Pd5Zn4Al (space group P4/mmm), (110) face, 8.8 Å film by r2SCAN meta-GGA (remark: doubtful) → density of states within about 0.2 eV of the Fermi level 0.287 states/eV per atom
BaSr2Au6, (10-10) film, about 7 Å thick ({11-20} on the underlying hexagonal axes), with Ag for the outermost Au by DFT (PBEsol) → density of states within about 0.2 eV of the Fermi level 0.336 states/eV per atom
WPt3Ni, slab model of the (010) surface, about 14 Å thick (on the ordered crystal's own axes) by TASK → density of states within about 0.2 eV of the Fermi level 0.806 states/eV per atom
PdIn2 (space group Fddd), (010) face, 4.9 Å film by BEEF-vdW → density of states within about 0.2 eV of the Fermi level 0.608 states/eV per atom
MgZrSb, slab model of the (100) surface, about 11 Å thick (on the ordered crystal's own axes), with Cd for the outermost Mg by DFT-LDA → density of states within about 0.2 eV of the Fermi level 0.443 states/eV per atom
ScCoGe (space group P-62m), (10-10) face, 5.5 Å film by HSE06 hybrid DFT → density of states within about 0.2 eV of the Fermi level 0.244 states/eV per atom, spin polarisation near the Fermi level -28.87 %, largest spin moment on one atom 2.062 μB
Rh2In3, slab model of the (0001) surface, about 11 Å thick, with Cd for the outermost In by r2SCAN meta-GGA → density of states within about 0.2 eV of the Fermi level 0.574 states/eV per atom
BaAuAl2Ge (space group I4mm), (100) face, 13.3 Å film by DFT (PBEsol) → density of states within about 0.2 eV of the Fermi level 0.446 states/eV per atom
Ta4FeZn (space group P4/mcc), (101) surface, 7.8 Å film by DFT (PBEsol) → density of states within about 0.2 eV of the Fermi level 1.160 states/eV per atom
Zr5Al3 (space group I4/mcm), (101) face, 9.6 Å film by r2SCAN meta-GGA → density of states within about 0.2 eV of the Fermi level 1.119 states/eV per atom
CaPdAuGa2 (space group P4/nmm) by MS0 → density of states within about 0.2 eV of the Fermi level 0.432 states/eV per atom
LaAuCuGa2 (space group P4/nmm), (110) face, 8.7 Å film by r2SCAN+rVV10 (remark: doubtful) → density of states within about 0.2 eV of the Fermi level 0.458 states/eV per atom
Ni3AuSb8 (space group R-3), (0001) face, 10.9 Å film by r2SCAN+rVV10 → density of states within about 0.2 eV of the Fermi level 0.561 states/eV per atom
Ni5GaSe2 (space group I4/mmm), nanosheet, 2 layers by r2SCAN+rVV10 → density of states within about 0.2 eV of the Fermi level 0.483 states/eV per atom
Mg2Au3Bi (space group P4/mmm), (101) face, 12.7 Å film by r2SCAN meta-GGA → density of states within about 0.2 eV of the Fermi level 0.407 states/eV per atom
TiNbSi4 (space group C2/m), (110) face, 10.2 Å film by r2SCAN+D3(BJ) → density of states within about 0.2 eV of the Fermi level 0.418 states/eV per atom